Calculated properties

| Formula | Symmetry | System | Theory | Remark | Result |
|---|---|---|---|---|---|
| β-Si<sub>3</sub>N<sub>4</sub>(0001) with 6.0 NH<sub>2</sub>/nm² and 6.0 NH/nm² | - | band of the C-C stretch of CH bonded to two C and Ru (the lower in wavenumber of 2 such; one mode per cell) at the reacting site after the step N-H* + RuCp2 → N-Ru(C5H5)* + CpH, cell area 1.5 nm² | rev-vdW-DF2 | the product may have lower forms | average length of the stretching bonds 1.439 Å |
| cation-codoped polar orthorhombic Hf<sub>0.5</sub>Zr<sub>0.5</sub>O<sub>2</sub> containing La (6.25% of cation sites) and Ta (6.25% of cation sites) | - | lattice-matched to the polar phase's (001) plane under -2% biaxial strain, own minimum-energy orientation, cation disorder from a single Hf<sub>14</sub>Zr<sub>14</sub>La<sub>2</sub>Ta<sub>2</sub>O<sub>64</sub> SQS | r2SCAN+rVV10 | not checked against measurements | energy referenced to the polar Pca21 film -22.3 meV per formula unit |
| sinoite (disilicon dinitride oxide) | - | B substitutional on Si adjacent to an Al substitutional on Si, lowest-energy configuration for each charge state | hybrid DFT (HSE06) | not checked against measurements | Ω<sub>rel</sub> at q = 0 -2.0 Å^3 |
| amorphous indium gallium oxide with an atomic In:Ga ratio of 1:5 | - | O atom (neighbours Ga at 1.88 Å (which has 4 O), Ga at 1.98 Å (5 O), Ga at 2.18 Å (5 O)), pristine, quenched model 4, 1 eV broadening, energies calibrated against the measured ZnO peak | r2SCAN with a full core hole | not checked against measurements; a learned potential made the glass | X-ray absorption cross-section σ at O K-edge peak 1 of 2 1.22 Mb; O K-edge XANES peak height (absolute cross section, 2nd of 2 peaks) 0.83 Mb |
| amorphous Ga-Zn oxide (Ga:Zn = 1:2) | - | O atom (of a hydroxyl; neighbours Ga at 1.92 Å (which has 4 O), Zn at 2.12 Å (4 O), Zn at 2.34 Å (5 O); H at 0.974 Å; 0.97 Å from the defect) at interstitial H (charge -1; as a hydroxyl; nearest metals Zn at 2.5 Å, Ga at 2.5 Å, Zn at 2.6 Å, Zn at 2.7 Å and Zn at 3.0 Å) | r2SCAN ΔSCF | a learned potential made the glass; metals trap two of the electrons, and in HSE06 such forms are almost never as stable as charge +1; includes a lasting rearrangement of the glass; without the cell's charged background, about 0.2 eV higher per unit of positive charge | oxygen 1s core-level binding energy minus its mean value in the film without defects 1.52 eV |
| hydroxylated m-HfO<sub>2</sub>(-111) with terminal and bridging OH coverages of 2.3 and 2.3 nm⁻² | - | surface Hf atom (bonded to 6 O, and to N of the adsorbate; 1.8 Å below the adsorbate-free surface's top heavy atom) beside intact adsorbed HNEtMe, coverage 0.76 × 10¹⁴ cm⁻² | PBEsol ΔSCF on r2SCAN+rVV10 geometries | its lab check passed, but had no case like this; its calibration, in a metal, may not carry over; less sure for a transition metal in a compound | E<sub>B</sub>(Hf 4f7/2) (adsorbate-free surface E<sub>vac</sub> = 0, calibrated to one experimental line) 21.10 eV |
| gas-phase reaction WF6 + Si(OH)(OSiH3)3 → W(OH)F5 + SiF(OSiH3)3 | - | second reactant: a molecular model of a lone silanol; surface modeled: silica | ωB97M-V//ωB97X-D3(BJ) | not checked against measurements; a lower saddle may exist | ΔH‡ (298 K, singlet path, vs. separated reactants) 52.7 kJ/mol |
| amorphous multicomponent oxide with In, Ga and Zn cations in a mole ratio of 2:1:3 | - | O atom (bonded to 1 In, 1 Ga and 2 Zn; 2.98 Å from the defect) at an O vacancy (charge +2; the missing O was bonded to 3 In and 1 Zn; nearest metals In at 2.2 Å, Zn at 2.4 Å, In at 2.4 Å, In at 2.5 Å and Zn at 2.8 Å) | DFT (r2SCAN) | not checked against measurements; a learned potential made the glass; without the cell's charged background, about 0.2 eV higher per unit of positive charge; with the core hole its sign may differ | O 1s binding energy shift without final-state effects, relative to the O average in the defect-free film 0.73 eV; initial-state ΔBE(O 1s) vs. the same atom without the defect 0.01 eV |
| SiO2 on Si0.75Ge0.25(110) strained to Si | - | Si dangling bond (backed by three Si, a centre of the Pb family) near the interface, 0.7 Å into the Si0.75Ge0.25 from interface 2, total charge 0, reaction: Si-H + H2O → Si-OH + H2 | r2SCAN+rVV10 | one path at one site in one model; the bonds that change differ from those named; the products have a lower arrangement; not checked against measurements | reverse barrier 0.95 eV |
| perovskite SrZrO<sub>3</sub> with 2 Sc substituting for Zr and 1 O vacancy per 8 formula units | - | lowest in energy of the configurations tested, no applied stress, space group Pm | DFT (PBEsol) | not checked against measurements | calculated band-gap energy 3.16 eV |
| clean AlAs(001)-c(4×4)β | - | reaction Si2H6(g) → SiH3* + SiH3* (dissociative adsorption) at the two atoms of one dimer (bare As and bare As), the dimer is the middle one of its block, 1.28 nm² cell | r2SCAN+rVV10 | other bonds change too | ΔZPE of reaction from the separated reactants to the product 0.02 eV |
| amorphous multicomponent oxide with In, Ga and Zn cations in a mole ratio of 2:3:1 | - | Zn atom (bonded to 5 O; 3.81 Å from the defect) at interstitial H (charge -1; as H on metal; nearest metals Zn at 1.6 Å, Zn at 1.8 Å, In at 2.6 Å, Ga at 3.1 Å and Ga at 3.4 Å) | DFT (r2SCAN) | such values missed their lab check; a learned potential made the glass; usually not the lowest form at this charge; includes a lasting rearrangement of the glass | zinc-67 quadrupolar coupling C_Q -15.9 MHz; electric-field-gradient (EFG) asymmetry η 0.87 |
| polar orthorhombic (Pca21) Hf0.5Zr0.5O2 with Sc on 12.5% of the cation sites and compensating vacancies on 3.12% of the O sites | - | (001) film at -2% biaxial strain, one quasi-random Hf14Zr14Sc4O62 cell, uniform polarization reversal with the polar and spacer layers swapping roles | DFT (PBEsol) | the same calculation in r2SCAN+rVV10 missed its lab check; the polar phase is strongly distorted; real films switch at far lower fields | forward-switching intrinsic E<sub>c</sub>, from the steepest gradient of the energy–polarization path 9.4 MV/cm; backward-switching intrinsic E<sub>c</sub>, from the steepest gradient of the energy–polarization path 3.7 MV/cm |
| gaseous Co(OAc)3 | - | name: tris(acetato)cobalt | ωB97X-D3(BJ) | - | Hirshfeld partial charge on cobalt 0.34 e; Hirshfeld charge on each acetato ligand -0.11 e |
| aluminum antimonide | - | Mg in an interstitial position, +2 charge state, 1 × 10²⁰ defects per cm³, at 300 K within the relaxation time approximation, excluding scattering by free carriers | PBEsol (partly with r2SCAN force constants) + T-matrix and Boltzmann transport | the same calculation in r2SCAN missed its lab check on dopants that give free carriers; the defect's scattering is probably a little low | frequency at which the cumulative κ<sub>L</sub> reaches 50% of its total 1.1 THz; cutoff phonon mean free path for 50% accumulation of κ<sub>lat</sub> 650 nm |
| fluorinated anatase TiO<sub>2</sub>(101), with 5.2 terminal F and 5.2 bridging F per nm² | - | surface Ti atom (bonded to 2 F and 4 O, and to N of the adsorbate; 1.3 Å below the adsorbate-free surface's top heavy atom) beside intact adsorbed pyridine, coverage 0.86 × 10¹⁴ cm⁻² | r2SCAN+rVV10 | - | minimum Ti–F bond length 1.77 Å; longest Ti-F bond distance 1.94 Å; minimum Ti–O bond length 1.90 Å; longest Ti-O bond distance 2.46 Å; interatomic distance of the Ti-N bond (substrate to adsorbate) 2.28 Å |
| platinum silicide | Pnma | (011) cleavage, MnP-type, b < a < c, cleaved between atomic layers 1.03 Å apart, both faces Si-terminated | RPBE on rescaled r2SCAN geometries | not checked against measurements; in r2SCAN the structure is unstable, or nearly so, even before it's strained | Griffith work of fracture after relaxation in a 1×1 in-plane cell (both fracture surfaces together) 1.876 J/m²; unrelaxed work of separation (both surfaces combined) 2.25 J/m²; critical stress σ<sub>c</sub> for rigid cleavage, estimated at the r²SCAN peak-stress opening 20.0 GPa |
| silicon | Fd-3m | 90° Shockley partial dislocation with an Mn interstitial, Burgers vector 1/6⟨112⟩, line along ⟨110⟩, glide plane (111), core structure: glide set, with the double-period reconstruction, one defect per 15.4 Å of line | DFT (r2SCAN) | - | distance between Mn and its closest neighboring atom at the core, charge +1 2.41 Å; Löwdin Q(Mn), core site, charge state +1 0.87 e; m<sub>Hirshfeld</sub>(Mn) at the dislocation core, q = +1 3.51 Bohr magnetons; distance from the dislocation core center to the most stable site, q = +1 2.1 Å; excess Voronoi cell volume in the defect-free core at its preferred segregation site (charge state +1) 0.2 % |
| Ni(dmap)2 adsorbed on Ni/Si-terminated NiSi(010) (axes b < a < c) | - | dmap: 1-dimethylamino-2-propoxide | rev-vdW-DF2 | this method missed its lab check on binding energies; some starts fell apart, so it may be short-lived | adsorption free energy in the harmonic approximation at 200 °C and 10 Pa -2.31 eV; adsorption free energy in the harmonic approximation at 300 °C and 10 Pa -2.03 eV; adsorption free energy in the harmonic approximation at 400 °C and 10 Pa -1.76 eV |
| zinc sulfide | F-43m | Cl_S substitutional defect at a 30° Shockley partial with Zn core, Burgers vector 1/6⟨112⟩, line along ⟨110⟩, glide plane (111), core structure: glide set, unreconstructed, one defect per 15.2 Å of line | HSE06 on r2SCAN geometries | not checked against measurements; includes the potential of a charged line, which depends on the cell | ε(+1/-1) − E<sub>VBM</sub>,bulk at the core 1.98 eV |
| a regular Si-Si bond with added F near the interface of SiO2 on relaxed Si0.25Ge0.75(001) | - | 0.7 Å into the Si0.25Ge0.75 from interface 2 | DFT (r2SCAN) | one site in one model; a metastable level in HSE06; the same calculation in HSE06 missed its lab check | thermodynamic charge-state transition energy (+1/0) from the valence band top of Si<sub>0.25</sub>Ge<sub>0.75</sub> 0.10 eV |
| tetragonal P42/nmc phase of HfO<sub>2</sub> in which lanthanum replaces 6.25% of the cations, filling consecutive cation planes normal to the polar phase's b axis one at a time, and 1.56% of the oxygen atoms are removed for charge balance | - | Hf<sub>30</sub>La<sub>2</sub>O<sub>63</sub> supercell, cell shape and volume relaxed to zero stress | r2SCAN+rVV10 | the tetragonal cell is distorted, and is tetragonal only on average | density ρ 10.223 g/cm3; effective polar-mode frequency 242 cm⁻¹ |
| MoOF4 adsorbed on Mo(110) precovered with 10.7 Si per nm² | - | 1.12 nm² cell | rev-vdW-DF2 | - | net Bader charge of the adsorbate -0.84 e; Δφ on adsorption 0.54 eV; highest adsorbate normal-mode frequency (harmonic approximation) 1027 cm⁻¹ |
| β-ZrF<sub>4</sub>(100) surface | - | reaction Zr(N2H4)2* + 4 F* → Zr vacancy + ZrF4(N2H4)2(g) at a top Zr atom (originally bonded to 6 F), 1.54 nm² surface cell | RPBE//r2SCAN+rVV10 | not checked against measurements; a state may be metastable | etch product desorption energy 0.44 eV |